We ran PBEsol on the (010) surface plane of fergusonite LaNbO4 (space group C2/c) (5.7 Å thin film) and found that its surface formation energy is 0.98 J m-2.

When the (010) surface plane of ordered Sn0.5Si0.5O2 (space group Cmmm) (13.0 Å thin film) is calculated with PBE, the surface formation energy is 1.03 J m-2.

As measured, Y2O3 (cubic, Ia-3) has a mean surface energy of 1.66 J/m² (surface enthalpy). When the (11-20) surface plane of A-type Y2O3 (space group P-3m1) (11.0 Å thin film) is calculated with r2SCAN+D3(BJ)-ATM, the surface formation energy is 1.77 J m-2.

As measured, ZrO2 (monoclinic, P21/c) has a mean surface energy of 2.9 J/m² (surface enthalpy, hydrated surface, averaged over facets, calorimetry on nanoparticles). We ran rigid-ion Morse (force field) on the (010) surface plane of monoclinic ZrO2 (space group P21/c) (5.2 Å thin film) and found that its surface formation energy is 3.77 J m-2.

When the (001) surface of ZrSb (space group P213) (11.2 Å film) is calculated with BLYP (remark: doubtful: it includes the strain energy of another functional's geometry), the surface formation energy is 0.58 J m-2.

When the (010) surface of CrB-type YGe (space group Cmcm) (21.5 Å film) is calculated with SevenNet-l3i5 (machine-learned potential), the surface formation energy is 0.67 J m-2.

When the (010) surface plane of GeSiN2O (space group Cm) (4.5 Å thin film) is calculated with PET-OMat-S (machine-learned potential), the surface formation energy is 1.96 J m-2.

When the (100) surface of Al2BP3 (space group I-4m2) (5.4 Å film) is calculated with PET-OMAD-S (machine-learned potential), the surface formation energy is 1.11 J m-2.

We ran PBEsol on the (010) surface plane of HfSnO4 (space group P21/m) (6.9 Å thin film) and found that its surface formation energy is 1.24 J m-2.

When the (11-20) surface plane of InAl2P3 (space group P3m1) (5.9 Å thin film) is calculated with PBE (remark: doubtful: it includes the strain energy of another functional's geometry), the surface formation energy is 0.82 J m-2.

We ran r2SCAN+rVV10 on the (010) surface plane of MnP-type PtSi (9.0 Å thin film) (remark: doubtful: it includes the strain energy of another functional's geometry) and found that its surface formation energy is 1.85 J m-2.

When Si3N4 (phase not stated) is measured, the mean surface energy is 1.8 J/m² (clean powder surface). When the (0001) surface plane of β-Si3N4 (7.3 Å thin film) is calculated with PBEsol+D3(BJ) (remark: doubtful: it includes the strain energy of another functional's geometry), the surface formation energy is 3.23 J m-2.

We ran LDA on the (100) surface plane of HfO2 (space group Pca21) (7.9 Å thin film) (remark: doubtful: it includes the strain energy of another functional's geometry) and found that its surface formation energy is 1.92 J m-2.

When the (10-10) surface of ZrS (space group P63/mmc) (11.6 Å film) is calculated with PBEsol, the surface formation energy is 1.35 J m-2.

When the (11-20) surface plane of TiSiC2 (space group R3m) (9.6 Å thin film) is calculated with LAK (remark: doubtful: it includes the strain energy of another functional's geometry), the surface formation energy is 1.99 J m-2.

We ran PBE on the (11-20) surface of ZnHgSTe (space group R3m) (6.5 Å film) and found that its surface formation energy is 0.21 J m-2.

Experimentally, Zr (α (hcp), P63/mmc) has a mean surface energy of 1.9 J/m². We ran PET-OMAD-S (machine-learned potential) on the (11-20) surface plane of alpha-Zr (space group P63/mmc) (11.1 Å thin film) and found that its surface formation energy is 1.79 J m-2.

We ran r2SCAN+rVV10 on the (100) surface plane of CuSe2 (space group Pnnm) (7.5 Å thin film) (remark: doubtful: it includes the strain energy of another functional's geometry) and found that its surface formation energy is 0.67 J m-2.

We ran MACE-MPA-0 (machine-learned potential) on the (100) surface of NbGa3 (space group I4/mmm) (5.7 Å film) and found that its surface formation energy is 1.52 J m-2.

We ran PBE+D3(BJ) on the (10-10) surface plane of KMgSb (space group P63mc) (4.2 Å thin film) (remark: doubtful: it includes the strain energy of another functional's geometry) and found that its surface formation energy is 0.49 J m-2.

We ran PBE+D3(BJ) on the (110) surface plane of cubic AlP (17.4 Å thin film) (remark: doubtful: it includes the strain energy of another functional's geometry) and found that its surface formation energy is 1.16 J m-2.

When the (100) surface plane of LiZrSiP (space group P4/nmm) (3.5 Å thin film) is calculated with PBE (remark: doubtful: it includes the strain energy of another functional's geometry), the surface formation energy is 1.47 J m-2.

When the (11-20) surface of HfWN2 (space group P-6m2) (4.4 Å film) is calculated with SevenNet-l3i5 (machine-learned potential), the surface formation energy is 1.78 J m-2.

We ran LDA on the (110) surface plane of half-Heusler TiPtGe (4.2 Å thin film) and found that its surface formation energy is 2.13 J m-2.